Simulation summary

Crystal	Symmetry	Case	Functional	Remark	Total magnetic moment per atom [μ_B/atom]
TaVMg2N4	P2/m	-	vdW-DF-cx	-	0.18
NiMg5O6	C2/m	-	hybrid DFT (HSE06)	-	0.17
NiPt7	Fm-3m	+2% biaxial strain in (001), no Poisson relaxation	optB88-vdW	doubtful	0.24
Co8B3C	P422	-	vdW-DF2	-	0.77